Crystal & Symmetry & Theory & Result \\
\hline
La2CdZnP2O2 & P-4m2 & HSE06 & calculated E_g^dir 1.839 eV; harmonic mean of the directional hole effective masses 0.418 m₀ \\
orthorhombic As3 Be2 Cs1 Mg2 & Pmmm, #47 & HSE06 & calculated E_g^dir 1.781 eV \\